{"compound": "Si: the Si(001) surface with 3 Si added, structure 74106b", "method": "DFT-r2SCAN", "energy change from the start [eV]": -1.09}